| Crystal | Space group | System | Functional | Remark | Isotropic ²⁹Si hyperfine coupling a [MHz] | Axial ²⁹Si hyperfine coupling b (A∥ = a + 2b) [MHz] |
|---|---|---|---|---|---|---|
| diamond cubic elemental silicon | #227 | iron interstitial (Feᵢ), charge 0, spin 1, about Td symmetry, nucleus: Si with 4 Si at 2.34 to 2.36 Å, 4.74 Å from the atom with the most spin, mean of 4 alike | r2SCAN on HSE06 geometries | the isotropic part lacks core polarization | 4.69 | -0.38 |